Computed values

hexagonal PbSe (P6_3/mmc), (10-10) slab, 10.9 Å film
functional: HSE06
theoretical smallest direct gap: 0.662 eV
measured: bulk PbSe (rocksalt, Fm-3m): smallest direct gap 0.29 eV (300 K, direct)

monoclinic C3SiTaW (Cm)
functional: HSE06
DOS within ~0.4 eV of EF: 0.281 states/eV per atom

orthorhombic Co4NiPt (Pmm2), (110) slab, 4.1 Å film
functional: PBEsol
electron work function: 5.20 eV

SrCaMg2Zn2Ge4 (C222)
functional: PET-OMAD-S (machine-learned potential)
incompressibility: 54 GPa

Pd14ZnAs (Amm2), neutral Pd vacancy (site 6 of 7), 32-atom cell
functional: OFR2
DOS within ~0.4 eV of EF: 1.147 states/eV per atom

monoclinic Ag3F7Si (Cm), Pb-for-Ag substitution (3-fold site), 1 in 9
functional: r2SCAN
remark: doubtful: it includes the strain energy of another functional's geometry
energy of substitution: -1.31 eV

CuAs2Se (P3m1)
functional: HSE06+D3(BJ)
DOS within ~0.2 eV of EF: 0.320 states/eV per atom
average Fermi velocity: 6.716 10⁵ m/s

cubic NiTi3 (Pm-3n), Co-for-Ni substitution, 1 in 8
functional: PBEsol
energy of substitution: 0.21 eV

trigonal BeCd3Mg2Te6 (P3m1), neutral missing Te atom (site 6 of 6), 48-atom cell
functional: HSE06
mean outward displacement of first-shell atoms from the defect site: -0.329 Å
maximum displacement of a host atom from its unrelaxed position: 0.546 Å

hexagonal GaLa3MnS7 (P6_3), As-for-S substitution (site 1 of 3), 1 in 14
functional: r2SCAN
remark: not the ground state
cell length a: 10.26 Å
unit cell dimension c: 6.202 Å
average distance from the dopant site to its nearest neighbor: 2.306 Å
change in average atomic volume: 1.582 %

orthorhombic Al3Au2Hf2IrZr (Amm2), neutral missing Au atom, 36-atom cell, from the pure elements
functional: OFR2
remark: doubtful: it includes the strain energy of another functional's geometry
formation energy: 3.29 eV

trigonal KO9Rb2Ta3 (P3m1)
functional: PBEsol
remark: doubtful
harmonic mean of the directional hole effective masses: 1.438 m0

monoclinic Cr2O7Si2 (C2/m), Ni-for-Cr substitution, 1 in 6
functional: PBEsol
remark: not the ground state
theoretical largest spacing between adjacent energy levels near the Fermi level: 0.932 eV
theoretical highest occupied to lowest unoccupied eigenvalue gap: 0.000 eV

trigonal C5Ge2Si5 (P3m1), Sn-for-Si substitution (site 3 of 5), 1 in 20
functional: HSE06
energy of substitution: 0.81 eV

Zr10Si7 (P-31m), W substituting for Zr (site 1 of 3), 1 in 30
functional: SOGGA
DOS within ~0.4 eV of EF: 0.561 states/eV per atom

hexagonal AlAsC2Mn4 (P-6m2), (11-20) slab, 7.3 Å film
functional: HISS
DOS within ~0.2 eV of EF: 0.254 states/eV per atom
spin polarization around the Fermi energy: -0.23 %
highest spin magnetic moment among all atomic sites: 3.363 μ_B

orthorhombic Al2Sc (Cmmm), neutral missing Al atom, 72-atom cell
functional: PBEsol
DOS within ~0.4 eV of EF: 0.431 states/eV per atom

PdAuIn4 (P4/mmm), neutral B interstitial, 24-atom cell
functional: r2SCAN
maximum displacement of a host atom from its unrelaxed position: 0.628 Å

rhombohedral Se3Ti2 (R-3c), (10-11) slab, 7.8 Å film
functional: r2SCAN+SOC
remark: doubtful: it includes the strain energy of another functional's geometry
E_surf: 0.93 J m⁻²

monoclinic In5S7 (C2/m), (110) slab, 10.8 Å film
functional: PBEsol+D3(BJ)
electron work function: 5.28 eV

monoclinic BaCuO7Si2Sr (P2_1)
functional: r2SCAN-L
remark: doubtful: it includes the strain energy of another functional's geometry
ΔEf: -2.70 eV per atom

tetragonal Bi3GaHf2 (P-4m2), neutral O in an interstitial position, 24-atom cell
functional: HSEsol
DOS within ~0.4 eV of EF: 0.361 states/eV per atom

ZrSnS2Se2 (Pmn21), sheet, 3 layers
functional: PBEsol
remark: doubtful: the gap is so narrow that the bands may be crossed or inverted
theoretical smallest direct gap: 0.728 eV

trigonal Hf3Se4Te4Ti (P3m1)
functional: r2SCAN+D3(BJ)
DOS within ~0.4 eV of EF: 0.302 states/eV per atom